Calculated properties

r2SCAN run on Ni7P3 in R-3 finished: unscreened intraband plasma energy = 2.71 eV, minimum unscreened ħω_p over polarizations = 2.60 eV, lowest bulk plasmon energy = 20.86 eV, −ε1/ε2 at 633 nm = 0.21, fraction of incident sunlight absorbed by an opaque specimen = 43 %, luminous transmittance T_lum for a 10 nm thin film = 32 %
r2SCAN run on NbFeGa in No. 74 finished: unscreened intraband plasma energy = 3.62 eV, minimum unscreened ħω_p over polarizations = 3.51 eV, lowest bulk plasmon energy = 18.87 eV, fraction of incident sunlight absorbed by an opaque specimen = 43 %, luminous transmittance T_lum for a 10 nm thin film = 22 %, hyperbolic bandwidth = 0.00 eV